DFT results

Q: What does r²SCAN give for an Ru atom inserted into amorphous As₂Se₃ (for q = +3, averaged over cells with only the lowest-energy site of each counted) (remark: this method missed its lab check; a learned potential made the glass; charge or spin leaves the guest in some cells; the guest binds to a flaw of the glass in some cells)?
A: The first-neighbour distance of the Ru atom is 2.42 Å.

Q: What does r²SCAN give for an Ru atom inserted into amorphous WO₃ (for q = +4, averaged over cells with only the lowest-energy site of each counted) (remark: this method missed its lab check; a learned potential made the glass)?
A: The first-neighbour distance of the Ru atom is 1.78 Å.